Computed values

formula	symmetry	case	method	result
monoclinic Sr$_{2}$GeTe$_{4}$	P2$_{1}$/m, #11	-	hybrid DFT (HSE06)	calculated electronic band gap 0.95 eV
monoclinic NiPd$_{2}$CoGe$_{8}$	C2, #5	-	PET-OMat-S (machine-learned potential)	enthalpy of formation -0.17 eV per atom
tetragonal Ta$_{2}$ZrC$_{3}$	I4/mmm, #139	+2.4% uniaxial strain along [100]	DFT (PBEsol)	average volume per atom 11.6 Å³/atom
trigonal MoZrSnS$_{6}$	P3m1, #156	-	hybrid DFT (HSE06)	calculated electronic band gap 0.00 eV
HfPd3Te2Se6	P1	-	PET-OMAD-S (machine-learned potential)	G$_{H}$ 17.60 GPa; VRH-averaged elastic modulus E 47.34 GPa; Poisson's ratio (Voigt–Reuss–Hill average) 0.345; polycrystalline longitudinal sound velocity 3.078 km/s; polycrystalline transverse sound velocity 1.498 km/s; Θ$_{D}$ (elastic) 179.8 K
tetragonal NbTlBa$_{2}$O$_{6}$	I4/m, #87	-	DFT (r2SCAN)	average volume per atom 15.0 Å³/atom
thiourea (CH4N2S) phase VI	Pnma	at 1 GPa	rVV10	CBM effective mass 1.87 m0
monoclinic Tl$_{4}$Sb$_{3}$PS$_{4}$	Cm, #8	-	PET-OMat-S (machine-learned potential)	B$_{0}$ 17 GPa